Computed values

Within r2SCAN+rVV10, the reaction O-H* + O-AlMe2* → (O)2AlMe* + CH4 (later ligand exchange; following O-H* + AlMe3 → O-AlMe2* + CH4; the grafted Al is bonded to one O and one OH of the surface) on α-cristobalite SiO2(101) at a hydroxyl coverage of 4.9 nm⁻² (one OH per silanol Si) (1.63 nm² cell) is found to have a position of the slab's highest filled level on the vacuum scale following the reaction and release of any volatile product of -7.84 eV, a post-reaction slab LUMO (vs. vacuum, any volatile product removed) of -1.48 eV and an outward dipole moment change Δμ per cell after the reaction step, relative to the surface before it, excluding any gas-phase product of 0.24 e Å.
Within r2SCAN+rVV10, the reaction O-H* + O-AlH2(NEtMe2)* → (O)2AlH(NEtMe2)* + H2 (later ligand exchange; following O-H* + AlH3(NEtMe2) → O-AlH2(NEtMe2)* + H2; the grafted Al is bonded to one O and one OH of the surface) on hydroxylated α-Al2O3(0001), with 15.3 bridging OH per nm² (1.37 nm² cell) is found to have a pre-reaction HOMO level of the slab relative to E_vac of -5.55 eV, a slab LUMO energy relative to vacuum before the reaction step of -0.52 eV and an out-of-plane dipole moment change per cell from the starting surface to the transition state (outward positive) of -0.02 e Å.
The etch step (*Si)2(*SiCl)SiCl → the surface without it + SiCl2(g) (SiCl2 leaving, with its neighbour's Cl; doped with As; As in place of a subsurface Si, two bonds from the site) on Si(100)-(2×1):Cl with one Cl per dimer atom (1.18 nm² cell) was studied in r2SCAN+rVV10 (remark: for the first to leave a perfect terrace; for very heavy doping, and the dopant's effect is uncertain by about 0.1 eV; its k-points omit Γ, so the gap may be too wide), where its highest occupied eigenvalue of the reacted slab, referenced to the vacuum level, with no gas-phase products present equals -5.46 eV and its E_LUMO of the reacted slab (E_vac = 0, any gas product removed) equals -5.26 eV.
Within r2SCAN+rVV10, the etch step (*Ge)GeCl3 + HF(g) → *GeH + GeCl3F(g) (HF breaking the last Ge-Ge back bond) on Ge(111) with a monolayer of H (one on each outermost Ge atom) (1.25 nm² cell) (remark: its k-points omit Γ, so the gap may be too wide) is found to have an E_HOMO (slab, before reaction, vs. vacuum) of -5.34 eV, a lowest unoccupied level of the slab relative to the vacuum level before reaction of -3.85 eV and a highest occupied eigenvalue of the reacted slab, referenced to the vacuum level, with no gas-phase products present of -4.69 eV.